Computed values

Q: What does PET-MAD-S 1.6 (machine-learned potential) give for SnSi₄C₅ (space group R3m)?
A: The shear modulus (Hill average) is 147.4 GPa, the Young's modulus (Hill average) is 353.4 GPa, the elastic constant C11 is 411.3 GPa, the elastic constant C12 is 106.2 GPa, the elastic constant C13 is 62.54 GPa and the elastic constant C33 is 475.3 GPa.

Task: estimate the SevenNet-0 (machine-learned potential) result for Co₃Mn (space group P6̄m2).
Answer: shear modulus (Hill average) 94.53 GPa, Young's modulus (Hill average) 246.4 GPa, elastic constant C11 412.1 GPa, elastic constant C12 240.5 GPa, elastic constant C13 88.27 GPa and elastic constant C33 298.8 GPa

Task: estimate the PET-OMat-S (machine-learned potential) result for NiCoFe (space group P3m1).
Answer: shear modulus (Hill average) 56.38 GPa, Young's modulus (Hill average) 152.1 GPa, elastic constant C11 289.3 GPa, elastic constant C12 138.8 GPa, elastic constant C13 84.39 GPa and elastic constant C33 316.0 GPa
Experiment gives NiCoFe (Fm-3m) a shear modulus of 60 GPa (polycrystal) and a Young's modulus of 162 GPa (polycrystal).

Q: What does MACE-MPA-0 (machine-learned potential) give for cubic Laves phase erbium dialuminide?
A: The shear modulus (Hill average) is 59.45 GPa, the Young's modulus (Hill average) is 142.3 GPa, the elastic constant C11 is 162.1 GPa, the elastic constant C12 is 36.39 GPa, the elastic constant C44 is 57.28 GPa and the Poisson's ratio (Hill average) is 0.197.